Calculations on the (110) surface of Sc2CrF8 (C2/m) (5.1 Å film) with HISS yield an ionization energy of 8.42 eV.

With hybrid DFT (HSE06), we obtain for a (010)-oriented ordered Cd0.2Hg0.2Zn0.6Te surface (Cm, No. 8) (4.4-Å-thick slab) an ionization energy of 5.80 eV.

Calculations on a (110)-oriented BeHgS2 surface (I-42d, No. 122) (7.7-Å-thick slab) with DFT (r2SCAN) yield an ionization energy of 6.38 eV.

Calculations on a (11-20)-oriented ordered Mg0.4Zn0.6S0.8Te0.2 surface (R3m, No. 160) (3.9-Å-thick slab) with N12 yield an ionization energy of 5.68 eV.

Calculations on a (10-10)-oriented silver aluminum oxide surface (P6_3/mmc, No. 194) (10.0-Å-thick slab) with HISS yield an ionization energy of 6.28 eV.

With DFT (r2SCAN), we obtain for a neutral Se vacancy defect (VSe) (next to 2 Sn and 1 Ti) in a sheet of S3SeSnTi (cell size N_atoms = 36) (remark: doubtful) an ionization energy of 5.67 eV.

With DFT (r2SCAN), we obtain for a (010)-oriented Al3As5BGa surface (Imm2, No. 44) (7.7-Å-thick slab) an ionization energy of 5.19 eV.

With hybrid DFT (HSE06), we obtain for the (100) surface of Ca2MgSe3 (Immm) (6.1 Å film) an ionization energy of 4.58 eV.

Calculations on a (100)-oriented Cl5CsPb2 surface (Immm, No. 71) (6.5-Å-thick slab) with r2SCAN+rVV10 yield an ionization energy of 6.23 eV.

With DFT (LDA), we obtain for a 2D form of InS4Tl5 (C2/m, No. 12) (2 layers thick) an ionization energy of 4.83 eV.

With r2SCAN+SOC, we obtain for a (110)-oriented ClCsF surface (I4/mmm, No. 139) (9.0-Å-thick slab) an ionization energy of 6.34 eV.

Calculations on the (11-20) surface of CsHgBiF6 (P312) (12.5 Å film) with DFT (r2SCAN) yield an ionization energy of 6.87 eV.

With DFT (PBEsol), we obtain for a (010)-oriented Bi3S6Sc surface (P2_1/m, No. 11) (7.7-Å-thick slab) an ionization energy of 5.53 eV.

With DFT (r2SCAN), we obtain for the (11-20) surface of MgCdTe2 (R3m) (6.9 Å film) an ionization energy of 5.70 eV.

Calculations on a (100)-oriented cesium lead tribromide surface (Cmcm, No. 63) (8.9-Å-thick slab) with HISS+SOC yield an ionization energy of 6.30 eV. Measurements on CsPbBr3 (orthorhombic perovskite, Pnma) find an ionisation energy of 5.3 eV (polycrystalline film, measured in air, photoelectron spectroscopy in air).

With DFT (r2SCAN), we obtain for an O-for-S substitution (OS) in a sheet of tin(IV) sulfide (substituted fraction x = 1/24) an ionization energy of 7.05 eV.